Simulation summary

formula & system & functional & shorter formed N–H bond length, final state [Å] & new N–H bond length in the final state, longer of the two [Å] \\
\hline
β-Si3N4(0001) with surface group densities of 6.0 nm⁻² for NH2 and 6.0 nm⁻² for NH & etch step (*N)Si(OH)3 + H2O(g) → *NH + Si(OH)4(g) (H2O breaking the last Si-N back bond, with a neighbouring group of the surface as the proton's relay; once the site has reacted with 2 H2O), periodic slab with a lateral area of 1.50 nm² & r2SCAN+rVV10 & 1.01 & 1.01 \\